DFT results

Formula; Functional; Remark; Result
melt-quenched amorphous Ta0.78Ti0.22O2.39; r²SCAN with HSE06's shift; a learned potential made the glass; "calculated E_Tauc 4.325 eV; refractive index n at λ = 633 nm 2.146"
melt-quenched amorphous As28Ga12Ge11Se49; r²SCAN with HSE06's shift; "a learned potential made the glass; this method failed a lab check: Tauc gap, between like materials"; calculated E_Tauc 1.334 eV